DFT results

Compound  Space group  Method  Formation enthalpy [eV atom⁻¹]
C4H4O4Br2  C2/c  r2SCAN+rVV10  -0.66
Li4Th3Si4  Immm  DFT (r2SCAN)  -0.55